Calculated properties

Task: estimate the GGA-PBE result for NbHf$_4$N$_5$ (space group #139) (+2.4% biaxial strain in the (100) plane, other dimensions held) (remark: doubtful).
Answer: density of electronic states g(E) within roughly 0.2 eV on either side of the Fermi level 0.355 states/eV per atom